Calculated properties

monoclinic ordered CrSe1.5S0.5 in Cm by LDA (remark: doubtful: it includes the strain energy of another functional's geometry) -> ΔE_mix vs. P63/mmc CrS2 and P63/mmc CrSe2 14.05 meV atom⁻¹